Computed values

compound & symmetry & system & method & density of states within about 0.4 eV of the Fermi level [states/eV per atom] \\
\hline
TaWSe2Te2 & P3m1 & - & rev-vdW-DF2 & 0.430 \\
O3-NaTiS$_2$ & - & neutral H at an interstitial site, 28-atom host supercell & DFT (PBEsol) & 0.486 \\